Within r2SCAN, Hf2Rh in I4/mmm is found to have an ε2 at 0.5 eV excluding the intraband (Drude) term of 62, an ε2 at 0.75 eV excluding the intraband (Drude) term of 41, an ε2 at 1 eV excluding the intraband (Drude) term of 24, an ε2 at 1.25 eV excluding the intraband (Drude) term of 19, an ε2 at 1.5 eV excluding the intraband (Drude) term of 21 and an ε2 at 2 eV excluding the intraband (Drude) term of 22.

Within r2SCAN, In₄Zn₂Ca₃ in #12 is found to have a real relative permittivity (n² − k²) at 633 nm of -9.2 and an ε″(633 nm) of 26.

FeSrO₃ in #12 was studied in r2SCAN+U, where its spin polarization of the current equals 100 %.

Within r2SCAN, Zn₃Ag₄Zr₂ in #69 is found to have an ε2 at 3 eV excluding the intraband (Drude) term of 11 and an ε2 at 5 eV excluding the intraband (Drude) term of 9.3.

Within r2SCAN, Pt₃Mg₂Sb in #166 is found to have an absolute value of the nuclear quadrupole coupling constant of antimony of 82.2 MHz and a highest Sb NQR frequency of 24.7 MHz.

Within r2SCAN+rVV10 shifted to the HSE06 gap, PuLa₂Cs₃S₆ in #12 is found to have a refractive index extrapolated to infinite wavelength of 2.07, an electronic dielectric constant of 4.30, a 589 nm refractive index of 2.15, a static electronic birefringence of 0.098, a birefringence Δn at 589 nm of 0.124 and a threshold energy for direct absorption of 1 per micrometer of 3.02 eV.

Within r2SCAN+rVV10, Y3BiSe in Pnma is found to have a Fermi-level DOS including spin-orbit effects of 0.48 per eV per atom.

AuCu₂Sc in #139 was studied in r2SCAN, where its shortest Cu–Au bond length equals 2.75 Å and its shortest Sc–Cu bond length equals 2.75 Å.